Computed values

compound & system & functional & remark & result \\
\hline
sulfur at the coincidence-lattice interface between Mo(110) and the N-terminated (000$\bar{1}$) face of wurtzite-structure AlN & one solute atom per 0.84 nm², matched at 6:5 surface cells, rotated by 19.5°, AlN strained by 1.4% and -0.6% & RPBE & not checked against measurements; an idealized interface, with no sites tried inside the AlN & lowest segregation energy, referenced to a substitutional site in bulk Mo (negative values favour segregation) -2.29 eV \\
Ni at the Σ7 symmetric tilt grain boundary of bcc Mo with boundary plane (321) and tilt axis [$\bar{1}$11] & most stable interstitial site, one solute atom per 0.93 nm² & r2SCAN meta-GGA & this method missed its lab check & segregation energy relative to a substitutional site in bulk Mo (negative = favorable segregation) -0.74 eV \\